BGe₃Hf₅(112̄0) slab (P6₃/mcm) by r2SCAN => workfunction 4.36 eV
InOCl (Pmmn) by r2SCAN+rVV10 => atomic volume 19.4 Å3/atom
CaLaO₄Y (Pnma) by r2SCAN => atomic volume 14.7 Å3/atom
Cu₃I₃P₄S₃ (Pnma) by HSE06 => calculated minimum direct energy gap 2.50 eV